Calculated properties

[LDA] calcium ruthenium oxide Ca2Ru2O7 (I41/amd): density of electronic states g(E) within roughly 0.4 eV on either side of the Fermi level = 0.674 states/eV per atom
[r2SCAN+rVV10] molybdenum rhodium phosphide MoRhP (Pnma), (010) slab, 7.8 Å film: workfunction = 4.81 eV